Simulation summary

With HSE06, we obtain for the (100) surface of Pd3Au [I4/mmm] (9.8 Å film) an electron work function of 5.2 eV.
Calculations on As substituting for Sn in Y5Sn3 [P63/mcm] (1 in 12) with r²SCAN+SOC (remark: doubtful: it includes the strain energy of another functional's geometry) yield an energy of substitution of -0.9 eV.
With r²SCAN+rVV10, we obtain for the tetragonal FePt5Zn4(110) surface [P4/mmm, tetragonal] (7.9 Å film) an electron work function of 4.8 eV.
Calculations on a substitutional Te impurity at the Se site (site 2 of 7) in trigonal Hf2Zr2SSe7 [P3m1, trigonal] (1 in 28) with HSE06+D3(BJ) yield a theoretical maximum gap around the Fermi energy of 0.985 eV and a theoretical E_LUMO − E_HOMO of 0.985 eV.
Calculations on tetragonal Rb3AuI2 [I4/mmm, tetragonal] with PET-MAD-S 1.6+D3(BJ) (machine-learned potential) (remark: without LO-TO splitting) yield a highest Γ-point phonon frequency of 93 cm-1.
With r2SCAN, we obtain for a neutral Si antisite on the Sn site in trigonal SnGe14Si [P3m1, trigonal] (64-atom cell) a theoretical E_LUMO − E_HOMO of 0.020 eV.
Calculations on the monoclinic VMo4(001) surface [C2/m, monoclinic] (10.7 Å film) with PET-MAD-S 1.6 (machine-learned potential) yield a surface formation energy of 3.4 J m-2.
With PBEsol, we obtain for the (11-20) surface of Cr2AlC [R3m] (4.2 Å film) an average nearest-neighbor distance ⟨d_NN⟩ of 2.039 angstrom, a z_max − z_min of the slab's atomic positions of 2.879 angstrom and a shortest interatomic distance of 1.847 angstrom.
Calculations on the (101) surface of KRh2P2 [I4/mmm] (11.1 Å film) with HSE06 yield an electronic DOS in a window of about ±0.2 eV centered on the Fermi energy of 0.357 states/eV per atom.
Calculations on a free-standing 2D crystal of monoclinic MgGeO3 (magnesium metagermanate) [P21/m, monoclinic] (2 layers) with mTASK yield an E_vac − E_CBM of 2.4 eV.
Calculations on a substitutional Ag impurity at the W site in alpha-tungstic oxide [P4/ncc, tetragonal] (1 in 8) with HSE06 (remark: doubtful: the cell isn't fully relaxed) yield an energy of substitution of 16.4 eV.
Calculations on Sn substituting for Al (7-fold site) in Mg3Ag2Al7 [R-3m] (1 in 28) with PBEsol (remark: doubtful) yield an electronic DOS in a window of about ±0.4 eV centered on the Fermi energy of 0.341 states/eV per atom.
With r²SCAN+D3(BJ), we obtain for a free-standing 2D crystal of monoclinic ZrSnSe4 [C2/m, monoclinic] (1 layer) a formation energy from the elements of -0.9 eV/atom.
With PBEsol, we obtain for BaCaCuO3 [C2/m] a formation energy from the elements of -2.1 eV/atom.
Calculations on Fe substituting for Cr (site 2 of 5) in Nb3Cr5N4 [P4mm] (1 in 20) with PBEsol (remark: doubtful) yield an electronic DOS in a window of about ±0.4 eV centered on the Fermi energy of 0.468 states/eV per atom, a spin polarisation in the vicinity of the Fermi level of 9.70 %, a net μ_spin per cell of 7.492 Bohr magnetons and a largest on-site spin moment of 2.021 Bohr magnetons.
Calculations on the tetragonal MgZn4Se5(100) surface [I-4, tetragonal] (18.0 Å film) with HSE06 yield a theoretical electronic band gap of 2.0 eV.
With PET-OMat-S (machine-learned potential), we obtain for a neutral Mo vacancy in orthorhombic TaNb2Mo2Si10 [Fmmm, orthorhombic] (45-atom cell, from the pure elements) a ΔE_f of 4.7 eV.
Calculations on Zr2CoGa [P21/m] with r2SCAN yield an electronic DOS in a window of about ±0.2 eV centered on the Fermi energy of 0.697 states/eV per atom.
With PBEsol+SOC, we obtain for a substitutional Cr impurity at the Hf site in tetragonal HfO2 (hafnium dioxide) [P42/nmc, tetragonal] (1 in 8) a net μ_spin per cell of 2 Bohr magnetons, a largest on-site spin moment of 1.844 Bohr magnetons and a maximum absolute local orbital moment of 0.038 Bohr magnetons.
Calculations on a substitutional B impurity at the C site (next to 2 Cr, 1 Hf and 3 Ti) in triclinic HfTi2CrC4 [P-1, triclinic] (1 in 16) with HSE06 yield an electronic DOS in a window of about ±0.4 eV centered on the Fermi energy of 0.171 states/eV per atom, a spin polarisation in the vicinity of the Fermi level of 37.19 %, a net μ_spin per cell of 6.967 Bohr magnetons and a largest on-site spin moment of 2.140 Bohr magnetons.
Calculations on the monoclinic In4GaP2As3(100) surface [C2, monoclinic] (18.7 Å film) with r2SCAN yield an E_vac − E_CBM of 3.6 eV.
Calculations on Ba2TaNbO6 [Fm-3m] with r2SCAN yield a cell parameter a of 8.197 angstrom.
Calculations on a neutral Pu vacancy in PuI3 [Cmcm] (24-atom cell, Pu-rich) with BEEF-vdW (remark: doubtful: it includes the strain energy of another functional's geometry) yield a ΔE_f of 5.6 eV.
With r2SCAN, we obtain for the (100) surface of BaZnP [C2/m] (11.4 Å film) a surface formation energy of 0.7 J m-2.
Calculations on a free-standing 2D crystal of monoclinic HfSbSe4 [C2/m, monoclinic] (2 layers) with optB88-vdW yield an electron work function of 6.1 eV.
Calculations on a neutral Al antisite on the Sm site in tetragonal SmZn2Al2 [I4/mmm, tetragonal] (25-atom cell) with r2SCAN (remark: not the ground state) yield an electronic DOS in a window of about ±0.4 eV centered on the Fermi energy of 0.827 states/eV per atom, a spin polarisation in the vicinity of the Fermi level of 58.33 %, a net μ_spin per cell of 22.95 Bohr magnetons and a largest on-site spin moment of 5.617 Bohr magnetons.
With PBEsol, we obtain for orthorhombic Zr3Pt3Zn2Ga [Amm2, orthorhombic] a cell volume per atom of 17 Å^3/atom.
With PBEsol, we obtain for a neutral Sn antisite on the Te site (7-fold site) in monoclinic PdSnTe4 [P2/m, monoclinic] (24-atom cell, from the pure elements) a ΔE_f of -0.2 eV.
With PET-MAD-S 1.6+D3(BJ) (machine-learned potential), we obtain for the (010) surface of CdZn3S3Te [Cm] (5.9 Å film) a surface formation energy of 0.4 J m-2.
With HSE06, we obtain for the cubic CaInF6(001) surface [Fm-3m, cubic] (4.3 Å film) a theoretical electronic band gap of 0.0 eV.
Calculations on In substituting for Mo in WMoO4 [C2/m] (1 in 6) with r2SCAN yield an electronic DOS in a window of about ±0.4 eV centered on the Fermi energy of 0.334 states/eV per atom.
Calculations on the tetragonal cesium pertechnetate(001) surface (10.4 Å film) with HSE06 yield a surface formation energy of 0.1 J m-2.